{"compound": "LaMnAl4", "space_group": "Pmma", "method": "DFT-r2SCAN", "magnetic moment [μ_B/atom]": 0.31}